Computed values

La4PdGa12 [Im-3m], (310)-oriented surface by DFT (r2SCAN) → specific surface energy 1.0 J m⁻²
Sc5Ni8B6C7 [I4/mmm] by DFT (r2SCAN) → ρ 5.36 g/cm^3, formation energy ΔE_cp relative to the most competing phases 44 meV/atom, cohesive energy per atom 6.16 eV/atom, density of states at the Fermi energy 0.46 per eV per atom
Bi2CrV2WO14 [P-1] by G0W0 from r2SCAN → computed E_g (G0W0) 2.57 eV
Gd6O(CO3)6(OH)4 [P3] by DFT (r2SCAN) → heat of formation -2.4 eV/atom